Calculated properties

At the r2SCAN+rVV10 level, a Mn atom occupying a Cu lattice site (site 2 of 2) in Cu3PSe4 (space group No. 31) (sublattice concentration 1/12) shows a net spin moment of the cell of 4 μB and a largest spin moment on one atom of 4.143 μB.
According to PBEsol, an As atom occupying an O lattice site (next to 1 Ti) in Ruddlesden-Popper Sr2TiO4 (sublattice concentration 1/20) has a net spin moment of the cell of 1 μB and a largest spin moment on one atom of 0.417 μB.
According to r2SCAN+rVV10, Mo substituting for Si in Mg2SiO4 (space group Fd-3m) (1 in 8) has a net spin moment of the cell of 2 μB and a largest spin moment on one atom of 1.148 μB.
At the r2SCAN level, a neutral Cl monovacancy in a sheet of LaH2Cl (calculated in a cell of 72 atoms) shows a net spin moment of the cell of 1 μB and a largest spin moment on one atom of 0.056 μB.